First-principles data

In4AsSb3 (#156), neutral indium on the antimony site (In_Sb) (site 1 of 3), simulation box of 32 atoms by r2SCAN+SOC → density of states N(E) averaged over approximately EF ± 0.4 eV 0.150 states/eV per atom
thortveitite-type Sc2Ge2O7, tin substitutional on scandium (Sn_Sc), 1 out of 6 by r2SCAN+rVV10 → M_tot per cell 1 μ_B, maximum atom-resolved spin moment 0.233 μ_B
GaB4AsP3Sb (#1) by PBEsol (remark: doubtful) → electron band mass 0.31 m_0
Ba3Mg2Al7 (C2/m), Cd substituting for Mg, 1 in 6 by HSE06 → substitution energy E_sub -0.10 eV